First-principles data

optB86b-vdW gives a HfSSe/GaSe van der Waals bilayer in AbbA CaB stacking, upper HfSSe layer with S facing GaSe, Se facing vacuum and Hf in between (sites lettered from the bottom, anions in capitals, strained to a common lattice) (remark: not checked against measurements) a VB edge position relative to E_vac on the upper side of -5.945 eV and a CBM energy referenced to the top-surface vacuum level of -5.154 eV.
rev-vdW-DF2 gives monolayer ZrS2 on a polar monolayer of CuGaP2Se6 (√3×√3 on 1×1 cells, rotated by 30°, the polar layer strained to fit, the polar layer's dipole away from ZrS2, which lies on its side without the Cu) (remark: not checked against measurements) a VB edge position relative to E_vac on the upper side of -5.991 eV and a CBM energy referenced to the top-surface vacuum level of -5.503 eV.
DFT (LDA) gives a bilayer of PtSSe (S-Pt-Se from the bottom) on GaS in AbbA BcA stacking (sites lettered from the bottom, anions in capitals, strained to a common lattice) (remark: not checked against measurements) a VB edge position relative to E_vac on the upper side of -5.334 eV and a CBM energy referenced to the top-surface vacuum level of -4.239 eV.
HSE06 on r²SCAN+rVV10 geometries predicts that polar α-In2Se3-type monolayer In2Te3 covered with a monolayer of ZrS2 (2×2 on √3×√3 cells, rotated by 30°, the polar layer strained to fit, the polar layer's dipole away from ZrS2, which lies on its sixfold side) (remark: not checked against measurements) has a valence band maximum relative to the vacuum above (at 0.40 of the way from Γ to K in the supercell's folded zone) of -5.923 eV, a fraction of the VBM state localized on layer 1 from the bottom of 100 %, a fraction of the VBM state localized on layer 2 from the bottom of 0.00 %, a lowest conduction band energy (at Γ of the folded supercell zone) minus the top vacuum energy of -5.119 eV, a wavefunction weight on layer 1 from the bottom at the conduction band edge Ec of 1 % and a wavefunction weight on layer 2 from the bottom at the conduction band edge Ec of 99 %.
DFT (LDA) gives a 4-layer stack of GaSe in AbbA BccB AbbA BaaB stacking (sites lettered from the bottom, anions in capitals) (remark: not checked against measurements) a VB edge position relative to E_vac on the upper side of -5.322 eV and a CBM energy referenced to the top-surface vacuum level of -4.127 eV.
rev-vdW-DF2 gives monolayer HfS2 on a polar monolayer of CuBiP2S6 (√3×√3 on 1×1 cells, rotated by 30°, the polar layer strained to fit, the polar layer's dipole away from HfS2, which lies on its side without the Cu) (remark: not checked against measurements) a VB edge position relative to E_vac on the upper side of -6.411 eV and a CBM energy referenced to the top-surface vacuum level of -5.340 eV.
DFT (LDA) gives a bilayer of GaSe-type Ga2SSe (Se-Ga-Ga-S from the bottom) on ZrS2 in AbC AbbA stacking (sites lettered from the bottom, anions in capitals, strained to a common lattice) (remark: not checked against measurements) a VB edge position relative to E_vac on the upper side of -6.139 eV and a CBM energy referenced to the top-surface vacuum level of -5.648 eV.
DFT (LDA) gives a 2-QL In2S3 film (α-In2Se3 prototype) with AbBcA–BaCcB stacking and an octahedral–octahedral interface (under a vertical pressure of 1 GPa, sites lettered from the bottom, anions in capitals) (remark: not checked against measurements; a layer's own planes slip at some shifts, so it may keep its form only by symmetry) a VB edge position relative to E_vac on the upper side of -5.360 eV and a CBM energy referenced to the top-surface vacuum level of -4.595 eV.
DFT (r2SCAN) predicts that an α-In2Se3-type monolayer of AlInSe2Te with Se-Al-Te-In-Se stacking from the bottom (the polar form is the one with its fourfold metal below, in the reversed form with its fourfold metal above, on the polar form's lattice) (remark: not checked against measurements) has a VB edge position relative to E_vac on the upper side of -4.922 eV and a CBM energy referenced to the top-surface vacuum level of -4.025 eV.
rev-vdW-DF2 with spin-orbit coupling gives a bilayer of α-In2Se3-type Al2Se3 (fourfold side down) in AbBcA BcCaB stacking (sites lettered from the bottom, anions in capitals) (remark: not checked against measurements; rough, as the gap is nearly or fully closed) a valence-band maximum (VBM) at Γ vs. vacuum above the slab of -6.569 eV, a fraction of the VBM state localized on layer 1 from the bottom of 0.00 %, a fraction of the VBM state localized on layer 2 from the bottom of 100 %, a vacuum-aligned CBM at M (top-side vacuum reference) of -6.506 eV, a wavefunction weight on layer 1 from the bottom at the conduction band edge Ec of 98 % and a wavefunction weight on layer 2 from the bottom at the conduction band edge Ec of 2 %.
PBEsol with spin-orbit coupling gives In2SSe2 monolayer, α-In2Se3 structure, selenium-indium-sulfur-indium-selenium from the bottom (relaxed from a polar start, fourfold metal below and sixfold above) (remark: not checked against measurements) a valence-band maximum (VBM) at Γ vs. vacuum above the slab of -6.258 eV and a zone-center conduction-band minimum (CBM) measured from the upper-surface vacuum level of -5.508 eV.
r²SCAN+rVV10 gives a bilayer of GaSe-type Ga2SSe (Se-Ga-Ga-S from the bottom) on SnS2 in AbC BaaB stacking (sites lettered from the bottom, anions in capitals, strained to a common lattice) (remark: not checked against measurements) a valence band edge vs. the vacuum level above the top surface (at 0.25 of the way along Γ→K) of -6.310 eV, a fraction of the VBM state localized on layer 1 from the bottom of 6 %, a fraction of the VBM state localized on layer 2 from the bottom of 94 %, a vacuum-aligned CBM at M (top-side vacuum reference) of -5.409 eV, a wavefunction weight on layer 1 from the bottom at the conduction band edge Ec of 99 % and a wavefunction weight on layer 2 from the bottom at the conduction band edge Ec of 1 %.